1. a-InZnO (In:Zn = 5:1), O atom (neighbours In at 2.08 Å (which has 5 O), In at 2.12 Å (5 O), In at 2.21 Å (6 O), Zn at 2.25 Å (5 O); 3.72 Å from the defect) at an O vacancy holding two H (charge 0; as two H on metals; the missing O was bonded to 3 In; nearest metals In at 1.8 Å, In at 2.3 Å, In at 2.4 Å, In at 3.1 Å and In at 3.3 Å): HSE06 on r2SCAN geometries (remark: such values missed their lab check; a learned potential made the glass) ¹⁷O NMR quadrupolar coupling parameter C_Q 4.53 MHz, EFG tensor asymmetry 0.40
2. amorphous Ga-Zn oxide (Ga:Zn = 1:2), O atom (bonded to 2 Ga and 1 Zn; 3.32 Å from the defect) at an O vacancy holding two H (charge +2; as one H on metal and a hydroxyl; the missing O was bonded to 4 Zn; nearest metals Zn at 1.8 Å, Zn at 1.9 Å, Zn at 2.1 Å, Zn at 2.4 Å and Zn at 3.4 Å): r2SCAN (remark: such values missed their lab check; a learned potential made the glass) ¹⁷O NMR quadrupolar coupling parameter C_Q 4.58 MHz, EFG tensor asymmetry 0.57
3. a-InGaO (In:Ga = 2:1), O atom (bonded to 3 In and 1 Ga; 2.78 Å from the defect) at interstitial H (charge -1; as a hydroxyl; nearest metals Ga at 2.4 Å, In at 2.5 Å, In at 2.7 Å, In at 2.7 Å and In at 2.8 Å): LAK on r2SCAN geometries (remark: such values missed their lab check; a learned potential made the glass; metals trap two of the electrons, and in HSE06 such forms are almost never as stable as charge +1; the sign means little, as η is near 1) ¹⁷O NMR quadrupolar coupling parameter C_Q 2.09 MHz
4. amorphous 1:1:4 indium-gallium-zinc oxide, O atom (bonded to 4 Zn; 2.99 Å from the defect) at an O vacancy with one H 4.2 Å away (charge -1; as H on metal; the missing O was bonded to 4 Zn; the metals nearest to the vacant site are Zn at 1.5 Å, Zn at 1.7 Å, In at 2.1 Å, Zn at 2.7 Å and Zn at 3.3 Å): LAK on r2SCAN geometries (remark: such values missed their lab check; a learned potential made the glass; it may ionize in a larger cell; metals trap two of the electrons, and in HSE06 such forms are almost never as stable as charge +1) ¹⁷O NMR quadrupolar coupling parameter C_Q -2.14 MHz
5. a-InGaO (In:Ga = 1:5), O atom (bonded to 3 Ga; 2.09 Å from the defect) at interstitial H (charge -1; as a hydroxyl; nearest metals Ga at 2.3 Å, Ga at 2.7 Å, Ga at 2.7 Å, Ga at 2.7 Å and In at 2.8 Å): r2SCAN (remark: such values missed their lab check; a learned potential made the glass; metals trap two of the electrons, and in HSE06 such forms are almost never as stable as charge +1; includes a lasting rearrangement of the glass) ¹⁷O NMR quadrupolar coupling parameter C_Q 5.02 MHz, EFG tensor asymmetry 0.18
6. amorphous 3:2:1 indium-gallium-zinc oxide, O atom (bonded to 2 In and 1 Ga; 3.78 Å from the defect) at interstitial H (charge -1; as H on metal; nearest metals In at 1.9 Å, In at 1.9 Å, Zn at 2.3 Å, In at 2.7 Å and Ga at 3.3 Å): HSE06 on r2SCAN geometries (remark: such values missed their lab check; a learned potential made the glass; usually not the lowest form at this charge) ¹⁷O NMR quadrupolar coupling parameter C_Q 6.12 MHz
7. amorphous 5:1:6 indium-gallium-zinc oxide, O atom (bonded to 2 In and 2 Zn at 1.97 to 2.24 Å), non-defective cell, melt-quench realization 6: HSE06 on r2SCAN geometries (remark: such values missed their lab check; a learned potential made the glass) ¹⁷O NMR quadrupolar coupling parameter C_Q 1.96 MHz
8. amorphous Ga2O3, O atom (bonded to 3 Ga; 3.75 Å from the defect) at an O vacancy (charge 0; the missing O was bonded to 3 Ga; nearest metals Ga at 1.4 Å, Ga at 1.5 Å, Ga at 2.3 Å, Ga at 3.3 Å and Ga at 3.3 Å): HSE06 on r2SCAN geometries (remark: such values missed their lab check; a learned potential made the glass) ¹⁷O NMR quadrupolar coupling parameter C_Q 4.26 MHz
9. amorphous In-Ga oxide (In:Ga = 1:1), O atom (bonded to 2 In and 2 Ga; 2.81 Å from the defect) at interstitial H (charge -1; as H on metal; nearest metals Ga at 1.5 Å, Ga at 1.7 Å, Ga at 2.9 Å, In at 3.0 Å and In at 3.3 Å): r2SCAN (remark: such values missed their lab check; a learned potential made the glass; usually not the lowest form at this charge) ¹⁷O NMR quadrupolar coupling parameter C_Q 2.56 MHz, EFG tensor asymmetry 0.82
10. amorphous 3:1:1 indium-gallium-zinc oxide, O atom (bonded to 2 In and 1 Ga; to 3 In and 1 Ga without the defect; 2.59 Å from the defect) at an O vacancy with one H 3.6 Å away (charge -1; as H on metal; the missing O was bonded to 3 In; the metals nearest to the vacant site are Ga at 1.7 Å, In at 1.7 Å, In at 2.3 Å, In at 3.1 Å and In at 3.1 Å): HSE06 on r2SCAN geometries (remark: such values missed their lab check; a learned potential made the glass; it may ionize in a larger cell; metals trap two of the electrons, and in HSE06 such forms are almost never as stable as charge +1) ¹⁷O NMR quadrupolar coupling parameter C_Q 5.03 MHz
11. a-GaZnO (Ga:Zn = 1:5), O atom (bonded to 3 Ga at 1.83 to 1.90 Å), non-defective cell, melt-quench realization 5: r2SCAN (remark: such values missed their lab check; a learned potential made the glass) ¹⁷O NMR quadrupolar coupling parameter C_Q 5.62 MHz, EFG tensor asymmetry 0.17
12. In₂O₃ with an amorphous structure, O atom (bonded to 3 In; 3.69 Å from the defect) at interstitial H (charge +1; as a hydroxyl; nearest metals In at 2.6 Å, In at 2.7 Å, In at 3.1 Å, In at 3.3 Å and In at 3.4 Å): LAK on r2SCAN geometries (remark: such values missed their lab check; a learned potential made the glass; includes a lasting rearrangement of the glass) ¹⁷O NMR quadrupolar coupling parameter C_Q 4.56 MHz
13. amorphous In-Zn oxide (In:Zn = 1:1), O atom (bonded to 1 In and 3 Zn; 3.87 Å from the defect) at an O vacancy holding one H (charge -1; as H on metal; the missing O was bonded to 1 In and 3 Zn; nearest metals Zn at 2.2 Å, Zn at 2.2 Å, Zn at 2.2 Å, In at 2.3 Å and Zn at 2.7 Å): HSE06 on r2SCAN geometries (remark: such values missed their lab check; a learned potential made the glass; it may ionize in a larger cell; metals trap two of the electrons, and in HSE06 such forms are almost never as stable as charge +1) ¹⁷O NMR quadrupolar coupling parameter C_Q 1.90 MHz
14. amorphous In-Ga-Zn oxide (In:Ga:Zn = 10:1:1), O atom (bonded to 2 In and 1 Ga; 3.88 Å from the defect) at interstitial H (charge +1; as a hydroxyl; nearest metals In at 2.5 Å, In at 2.6 Å, In at 2.6 Å, In at 2.7 Å and In at 3.2 Å): HSE06 on r2SCAN geometries (remark: such values missed their lab check; a learned potential made the glass) ¹⁷O NMR quadrupolar coupling parameter C_Q 4.27 MHz
15. amorphous 1:3:6 indium-gallium-zinc oxide, O atom (bonded to 4 Zn; 3.57 Å from the defect) at an O vacancy holding two H (charge 0; as two H on metals; the missing O was bonded to 3 In and 1 Zn; nearest metals Zn at 2.3 Å, In at 2.3 Å, In at 2.4 Å, In at 2.5 Å and In at 3.0 Å): r2SCAN (remark: such values missed their lab check; a learned potential made the glass; the sign means little, as η is near 1) ¹⁷O NMR quadrupolar coupling parameter C_Q 2.14 MHz, EFG tensor asymmetry 0.96
16. a-InZnO (In:Zn = 2:1), O atom (bonded to 3 In at 2.05 to 2.15 Å), non-defective cell, melt-quench realization 6: r2SCAN (remark: such values missed their lab check; a learned potential made the glass) ¹⁷O NMR quadrupolar coupling parameter C_Q 3.16 MHz, EFG tensor asymmetry 0.51
17. amorphous InGaZnO4 (cooled at 3 K/ps), O atom (bonded to 2 In and 2 Ga at 1.89 to 2.25 Å), defect-free, quenched sample 6: HSE06 on r2SCAN geometries (remark: such values missed their lab check; a learned potential made the glass) ¹⁷O NMR quadrupolar coupling parameter C_Q -2.49 MHz
18. amorphous 2:1:3 indium-gallium-zinc oxide, O atom (bonded to 1 In and 2 Zn; 3.84 Å from the defect) at an O vacancy (charge +2; the missing O was bonded to 2 In and 1 Zn; nearest metals Zn at 2.1 Å, In at 2.4 Å, In at 2.8 Å, Zn at 3.1 Å and Zn at 3.1 Å): LAK on r2SCAN geometries (remark: such values missed their lab check; a learned potential made the glass; includes a lasting rearrangement of the glass) ¹⁷O NMR quadrupolar coupling parameter C_Q 3.83 MHz
19. a-InGaO (In:Ga = 3:1), O atom (bonded to 3 In and 1 Ga; 3.16 Å from the defect) at interstitial H (charge +1; as a hydroxyl; nearest metals Ga at 2.5 Å, In at 2.5 Å, Ga at 2.7 Å, In at 2.7 Å and Ga at 3.0 Å): LAK on r2SCAN geometries (remark: such values missed their lab check; a learned potential made the glass; includes a lasting rearrangement of the glass) ¹⁷O NMR quadrupolar coupling parameter C_Q -1.73 MHz
20. amorphous Ga-Zn oxide (Ga:Zn = 5:1), O atom (bonded to 2 Ga; to 2 Ga and 1 Zn without the defect; 1.61 Å from the defect) at interstitial H (charge -1; as a hydroxyl; nearest metals Ga at 2.3 Å, Ga at 2.4 Å, Ga at 2.6 Å, Zn at 2.7 Å and Ga at 3.1 Å): r2SCAN (remark: such values missed their lab check; a learned potential made the glass; metals trap two of the electrons) ¹⁷O NMR quadrupolar coupling parameter C_Q -5.77 MHz, EFG tensor asymmetry 0.82
21. amorphous 2:3:1 indium-gallium-zinc oxide, O atom (bonded to 2 In and 1 Ga at 1.81 to 2.10 Å), non-defective cell, melt-quench realization 3: r2SCAN (remark: such values missed their lab check; a learned potential made the glass) ¹⁷O NMR quadrupolar coupling parameter C_Q 5.64 MHz, EFG tensor asymmetry 0.71
22. a-GaZnO (Ga:Zn = 2:1), O atom (bonded to 2 Ga and 1 Zn at 1.84 to 1.93 Å), non-defective cell, melt-quench realization 5: r2SCAN (remark: such values missed their lab check; a learned potential made the glass) ¹⁷O NMR quadrupolar coupling parameter C_Q 4.38 MHz, EFG tensor asymmetry 0.53
23. a-InZnO (In:Zn = 1:5), O atom (bonded to 2 In and 1 Zn; 3.94 Å from the defect) at interstitial H (charge -1; as a hydroxyl; nearest metals Zn at 2.4 Å, Zn at 2.4 Å, In at 2.6 Å, Zn at 2.7 Å and In at 2.9 Å): r2SCAN (remark: such values missed their lab check; a learned potential made the glass; it may ionize in a larger cell; metals trap two of the electrons, and in HSE06 such forms are almost never as stable as charge +1) ¹⁷O NMR quadrupolar coupling parameter C_Q 4.66 MHz, EFG tensor asymmetry 0.57
24. a-InGaO (In:Ga = 1:2), O atom (bonded to 2 Ga at 1.76 to 1.77 Å), non-defective cell, melt-quench realization 7: r2SCAN (remark: such values missed their lab check; a learned potential made the glass) ¹⁷O NMR quadrupolar coupling parameter C_Q -6.94 MHz, EFG tensor asymmetry 0.41
25. a-GaZnO (Ga:Zn = 1:1), O atom (bonded to 2 Ga; 2.82 Å from the defect) at interstitial H (charge -1; as H on metal; nearest metals Zn at 1.6 Å, Zn at 1.8 Å, Ga at 3.1 Å, Ga at 3.1 Å and Zn at 3.3 Å): LAK on r2SCAN geometries (remark: such values missed their lab check; a learned potential made the glass; usually not the lowest form at this charge) ¹⁷O NMR quadrupolar coupling parameter C_Q -5.97 MHz
26. a-InZnO (In:Zn = 1:2), O atom (bonded to 1 In and 2 Zn; to 1 In and 3 Zn without the defect; 3.88 Å from the defect) at interstitial H (charge +1; as a hydroxyl; nearest metals Zn at 2.4 Å, Zn at 2.5 Å, Zn at 2.5 Å, In at 2.6 Å and Zn at 2.6 Å): LAK on r2SCAN geometries (remark: such values missed their lab check; a learned potential made the glass) ¹⁷O NMR quadrupolar coupling parameter C_Q 3.60 MHz
27. amorphous 1:2:1 indium-gallium-zinc oxide, O atom (of a hydroxyl; neighbours Ga at 1.93 Å (which has 5 O), Ga at 1.93 Å (4 O); H at 0.970 Å; 0.97 Å from the defect) at interstitial H (charge +1; as a hydroxyl; nearest metals Ga at 2.5 Å, Ga at 2.5 Å, Zn at 2.9 Å, In at 3.0 Å and In at 4.0 Å): HSE06 on r2SCAN geometries (remark: such values missed their lab check; a learned potential made the glass; includes a lasting rearrangement of the glass) ¹⁷O NMR quadrupolar coupling parameter C_Q 7.69 MHz, EFG tensor asymmetry 0.77
28. amorphous 4:1:1 indium-gallium-zinc oxide, O atom (bonded to 2 In and 1 Zn; 3.93 Å from the defect) at an O vacancy with one H 4.2 Å away (charge -1; as H on metal; the missing O was bonded to 1 In and 2 Ga; the metals nearest to the vacant site are Zn at 1.7 Å, In at 1.8 Å, In at 2.3 Å, In at 2.4 Å and Ga at 3.5 Å): r2SCAN (remark: such values missed their lab check; a learned potential made the glass; metals trap two of the electrons, and in HSE06 such forms are almost never as stable as charge +1) ¹⁷O NMR quadrupolar coupling parameter C_Q 5.04 MHz, EFG tensor asymmetry 0.22
29. amorphous 5:1:3 indium-gallium-zinc oxide, O atom (bonded to 3 In and 1 Zn; 3.32 Å from the defect) at an O vacancy (charge 0; the missing O was bonded to 2 In and 2 Zn; nearest metals Zn at 1.5 Å, In at 1.9 Å, In at 2.0 Å, Zn at 2.9 Å and Zn at 3.5 Å): r2SCAN (remark: such values missed their lab check; a learned potential made the glass; the structure isn't a minimum in HSE06) ¹⁷O NMR quadrupolar coupling parameter C_Q -1.37 MHz, EFG tensor asymmetry 0.27
30. amorphous 1:4:1 indium-gallium-zinc oxide, O atom (bonded to 2 Ga and 1 Zn; 2.91 Å from the defect) at an O vacancy (charge +2; the missing O was bonded to 3 Ga; nearest metals Ga at 2.3 Å, Ga at 2.3 Å, Ga at 2.9 Å, Zn at 3.0 Å and Ga at 3.0 Å): HSE06 on r2SCAN geometries (remark: such values missed their lab check; a learned potential made the glass; includes a lasting rearrangement of the glass) ¹⁷O NMR quadrupolar coupling parameter C_Q 5.56 MHz